{"compound": "(110)-oriented Pd5Zn4Al surface", "space_group": "P4/mmm, tetragonal", "system": "8.6 Å thin film", "method": "r2SCAN", "remark": "doubtful", "density of states within about 0.2 eV of the Fermi level [states/eV per atom]": 0.297}
{"compound": "YZnGa3", "space_group": "I4mm", "method": "PBEsol", "density of states within about 0.2 eV of the Fermi level [states/eV per atom]": 0.225}